Q: What does GGA-PBEsol give for MgBi (No. 187) (+2% biaxial strain parallel to (0001))?
A: The lowest optical phonon at the zone centre (negative if imaginary) is 121.7 cm⁻¹.